{"formula": "GeSi2N4", "sg": "Pm", "case": "-0.8% biaxial strain in the (100) plane", "xc": "PBE", "mean electron mass [electron masses]": 0.40}
{"formula": "AlNbO4", "sg": "Imm2", "xc": "GLLB-SC", "theoretical smallest direct gap [eV]": 6.333}